DFT results

Formula & Space group & System & Theory & Remark & Result \\
\hline
otherwise Cl-covered Ge(001)-2×1 & - & gain peak (mostly the Ge-H stretch of GeH bonded to three Ge) in the infrared difference spectrum (after less before, reacting groups only, field normal to the surface, 20 cm-1 line width) of the step SiH4(g) → SiH3* + H* (at the two atoms of one dimer (bare Ge and bare Ge)), 2.6 nm² cell & r2SCAN+rVV10 & the product may have lower forms & harm. freq. 2097 1/cm \\
amorphous mixed oxide of indium, gallium and zinc in the atomic proportions 1:4:1 & - & O atom (bonded to 3 Ga; 3.61 Å from the defect) at interstitial H (charge +1; as a hydroxyl; nearest metals Ga at 2.4 Å, Ga at 2.4 Å, Ga at 2.7 Å, In at 3.1 Å and Ga at 3.1 Å) & LAK on r2SCAN geometries & such values missed their lab check; a learned potential made the glass; the sign means little, as η is near 1 & ¹⁷O NMR quadrupolar coupling parameter C_Q -3.15 MHz \\
unsupported (111) nanosheet comprising 5 cationic layers of orthorhombic Pbcn-Hf0.5Zr0.5O2 & - & indices on the 4.9×5.7×5.2 Å cell, Hf/Zr in alternate planes, in-plane lattice optimized, area normalization to the as-cut cell, no passivation & r2SCAN+rVV10 & not checked against measurements; the film left that phase as it relaxed, and what it became depends on the search & surface excess energy per unit area relative to the parent crystal, averaged over both sides 0.932 J/m²; E_rel (reference: bulk monoclinic P21/c) 413.1 meV per cation; absolute vacuum-level difference between the two surfaces 0.01 eV \\
4H-SiC & P63mc & Ti substitutional on Si neighboring interstitial H, 4H polytype, charge +1, on the Si site with 4 C at 1.88 to 1.89 Å, atom: C with 1 H at 1.08 Å and 3 Si at 1.87 Å, 1.1 Å from the defect & PBEsol ΔSCF on r2SCAN geometries & such values missed their lab check; it made C-H's shift too negative & C 1s binding energy shift with respect to the corresponding site in the pristine bulk 0.73 eV; C 1s BE shift referenced to the mean over C sites in the pristine host 0.76 eV \\
reaction Ir(MeCp)(chd)* → Ir(MeCp)* + chd* on Ir(211) precovered with 5.5 H per nm² & - & 1.82 nm² cell, chd: 1,3-cyclohexadiene & harmonic transition-state theory on optB88-vdW//rev-vdW-DF2 & the same calculation in rev-vdW-DF2 missed its lab check on clean surfaces' barriers; may be too fast, as any rise to the separated fragments isn't counted & log10 of the reactive uptake coefficient at 300 °C, excluding site blocking by the layer 0.0 \\
Ta(110) (clean surface) & - & C atom (in C2H5; bonded to 2 H and C, and to 3 Ta of the surface) of reacted ZnEt2 (split into C2H5Zn (on Ta) and C2H5 (on Ta)), 0.81 nm⁻² coverage & PBEsol ΔSCF on r2SCAN+rVV10 geometries & its lab check passed, but had no case like this; other products may be lower & C 1s core-level binding energy relative to EF (calibrated against one experimental peak) 284.66 eV \\
clean (110) surface of RuAl & - & Cl atom (bonded to Al and 2 Ru of the surface; one of 2 alike) of reacted NbCl5 (split into Cl3Nb (on Al and Ru) and 2 × Cl (on Al and Ru)), 1.00 nm⁻² coverage & r2SCAN ΔSCF on r2SCAN+rVV10 geometries & not checked against measurements; other products may be lower & ΔEB(Cl 2p3/2) + Φ(adsorbate-free surface), relative to the average over 5 Cl bonded to Nb in gaseous NbCl5 -2.28 eV; initial-state part of the Cl 2p3/2 shift (relative to Cl bonded to Nb in gaseous NbCl5, a mean over 5 such atoms, after adding the adsorbate-free surface's work function) 0.17 eV; final-state (screening) part of the Cl 2p3/2 shift (relative to Cl bonded to Nb in gaseous NbCl5, a mean over 5 such atoms, after adding the adsorbate-free surface's work function) -2.45 eV \\
amorphous ternary oxide containing indium and zinc in a mole ratio of 5 to 1 & - & Zn atom (bonded to 4 O; to 5 O without the defect; 2.84 Å from the defect) at interstitial H (charge +1; as a hydroxyl; nearest metals In at 2.6 Å, In at 2.6 Å, In at 2.6 Å, In at 2.8 Å and Zn at 2.8 Å) & r²SCAN & such values missed their lab check; a learned potential made the glass; includes a lasting rearrangement of the glass & nuclear quadrupole coupling constant C_Q of ⁶⁷Zn -22.2 MHz; quadrupole asymmetry parameter η 0.25 \\
bare amorphous Al2O3 & - & ligand transfer O* + NbCl5 → O-NbCl4* + Cl*, which hands Cl to a top Al atom (originally bonded to 3 O), 1.11 nm² cell & r2SCAN+rVV10 & a ligand has nearly transferred in the adsorbed state; one patch of a glass that a learned potential made & zero-point vibrational energy correction to the barrier from the adsorbed state -0.01 eV; ΔZPE of adsorption before reaction 0.03 eV \\
amorphous ternary oxide containing indium and zinc in a mole ratio of 1 to 1 & - & O atom (bonded to 3 In and 1 Zn; 2.92 Å from the defect) at an O vacancy with one H 4.6 Å away (charge -1; as H on metal; the missing O was bonded to 3 In and 1 Zn; the metals nearest to the vacant site are In at 1.7 Å, In at 2.3 Å, In at 2.5 Å, In at 2.5 Å and Zn at 3.5 Å) & LAK on r2SCAN geometries & such values missed their lab check; a learned potential made the glass; it may ionize in a larger cell; metals trap two of the electrons, and in HSE06 such forms are almost never as stable as charge +1; the sign means little, as η is near 1 & ¹⁷O NMR quadrupolar coupling parameter C_Q -2.57 MHz \\
bare rutile SnO2(110) & - & ordered monolayer of the carboxylic acid C5H10O2 (R-COOH → RCOO* + H*, R = butyl, H* on a surface anion) & optB88-vdW on rev-vdW-DF2 geometries & not checked against measurements; sensitive to the slab's thickness; a small difference, which magnifies errors & differential reaction energy per molecule from 2.33 to 3.11 molecules/nm² (negative = favorable) -2.3 eV \\
Sb on Si's site with added H near the interface of nitrided SiO2 on the polar faces of 4H-SiC & - & interface 1, nitrided SiO2 against the Si face ((0001)) of 4H-SiC, 3.1 Å into the 4H-SiC & HSE & one site in one model; its depth differs with its charge; not checked against measurements & energy gained by moving H from an interstitial site 4.9 Å into 4H-SiC to the bound site, EF at the valence-band edge of 4H-SiC 1.22 eV; hydrogen binding energy (> 0 if bound) relative to the interstitial 4.9 Å within 4H-SiC, EF at mid-gap of 4H-SiC 2.16 eV; hydrogen binding energy (> 0 if bound) relative to the interstitial 4.9 Å within 4H-SiC, EF at the CBM of 4H-SiC 2.36 eV \\
α-cristobalite SiO2(101) slab with 4.9 single Si–OH groups per square nanometer of surface & - & reaction O-H* + [Cu(iPr-amd)]2 → O-Cu2(iPr-amd)* + HiPr-amd (first ligand exchange; iPr-amd = N,N'-diisopropylacetamidinato), computational cell spanning 1.63 nm^2 & transition-state theory on rev-vdW-DF2//r2SCAN+rVV10 & r2SCAN+rVV10 missed its lab check on barriers; the products lie above the transition state & log10 of the rate constant (s⁻¹) for reaction from the adsorbed state at 100 °C 7.7; log10 of the rate constant (s⁻¹) for reaction from the adsorbed state at 200 °C 8.7; log10 of the rate constant (s⁻¹) for reaction from the adsorbed state at 300 °C 9.3; log10 of the rate constant (s⁻¹) for reaction from the adsorbed state at 400 °C 9.8 \\
unmodified ruthenium (10-10) & - & ordered monolayer of the thiol C4H10S (R-SH → RS* + ½ H2, R = butyl), 3.49 molecules/nm², 2 per cell & BEEF-vdW on rev-vdW-DF2 geometries & this kind of calculation missed its lab check; such changes were mostly too negative & work function difference (coated minus uncoated) -1.20 eV \\
Ga vacancy with added 2 H near the interface of Al2O3 on GaN(0001) & - & distance from interface 1 0.8 Å, within GaN, (0001) Ga-face in contact with Al2O3 & HSE & one site in one model; the defect moves or rebonds away from this site; includes a wider rearrangement of the stack; not checked against measurements & binding energy (positive if bound) relative to 2 separate atoms of interstitial H 5.1 Å into the GaN (Fermi level at the VBM of GaN) 2.04 eV; binding energy (positive if bound) relative to 2 separate atoms of interstitial H 5.1 Å into the GaN (Fermi level at mid-gap of GaN) 6.67 eV \\
gaseous AsH2(hmds) & - & name: (bis(trimethylsilyl)amino)arsine & B2GP-PLYP-D3(BJ)//ωB97X-D3(BJ) & not checked against measurements & vertical IP 8.65 eV; adiabatic ionization energy 7.75 eV; AEA to a weakly bound anionic complex of fragments 0.08 eV; negative-ion vertical detachment energy (ion made up of loosely held fragments) 2.02 eV \\
isolated Co adatom on a pseudomorphic Cu monolayer on Pt(111) & - & - & r2SCAN+rVV10 & the added element's arrangement is assumed & hcp versus fcc hollow energy difference, hcp minus fcc -0.027 eV \\
monoclinic HfO2 & P21/c & N on O's site next to interstitial Li, charge +1, spin 1/2, on the O site with 3 Hf at a mean 2.08 Å, about C1 symmetry, nucleus: Hf with 6 O at 2.07 to 2.23 Å, 1 N at 2.15 Å and 1 Li at 2.46 Å, 2.15 Å from the atom with the most spin & DD-PBE0 on HSE06 geometries & this charge is never the stable one & ∫(ρ↑ − ρ↓) dV over the atom's Voronoi cell -0.005 electrons \\
ZrO2:(Al,V) in the polar Pca2₁ phase, on 3.12% and 3.12% of cation sites respectively & - & σ = 0, single SQS configuration, Zr30AlVO64 & HSE & not checked against measurements & calculated energy gap (counting any defect levels) 3.50 eV \\
zinc blende ZnS & F-43m & Co substitutional on Zn, spin-polarized, total moment 3 μB at charge state 0 and 2 μB at charge state -1 & DD-r2SCAN + one-dimensional multiphonon theory with HSE06 coupling & such values missed their lab check badly, and real capture can be far faster & direct NMP electron capture cross section, 300 K, charge state 0 5.6e-17 cm² \\
polar orthorhombic (Pca21) Hf0.5Zr0.5O2 with Lu on 6.25% of the cation sites and compensating vacancies on 1.56% of the O sites & - & ε = +2% (biaxial), (001) film, Hf15Zr15Lu2O63 SQS supercell, uniform P reversal, spacer and polar layers trading places & GGA-PBEsol & not checked against measurements & barrier height for polarization switching 14.8 meV per formula unit; energy difference between the reversed and initial states at fixed dopant positions 7.5 meV per formula unit; half of the polarisation reversal 2P_s along the c-axis 42.8 μC/cm² \\
Si0.5Ge0.5(100), with OH on each dimer's Si and H on its Ge, on alternate sides of the row & - & reacted NF3 (split into F2N (on Ge) and F (on Si)), coverage 0.82 per nm² & r2SCAN on r2SCAN+rVV10 geometries & one random arrangement of the alloy; other products may be lower & adsorption-induced vacuum level shift ΔE_vac (relative to the surface without adsorbate) 0.62 eV \\
wurtzite CdSe & - & Bi substitutional on Se & HSE & not checked against measurements & zero-phonon line (ZPL) for hole capture at q = -1 1.07 eV; relaxation energy for hole capture in charge state -1 0.32 eV; average phonon energy for hole capture in charge state -1 16 meV; lower-bound Huang-Rhys factor for capture of a hole by the defect with charge -1 19.4; ΔEb (classical, nonradiative hole capture, q = -1) 0.46 eV; peak emission energy Eem for hole capture at charge -1 (if radiative) 0.76 eV \\
baddeleyite (ZrO2) & - & Nb substitutional on Zr neighboring a Sr substitutional on Zr, charge 0, spin 1/2, about C1 symmetry, nucleus: Zr with 7 O at 1.98 to 2.49 Å, 2.1 Å from the atom with the most spin & DD-PBE0 on HSE06 geometries & this charge is never the stable one; the isotropic part is numerically unsure by about 3 MHz; the isotropic part lacks core polarization & isotropic ⁹¹Zr HFCC 14.8 MHz \\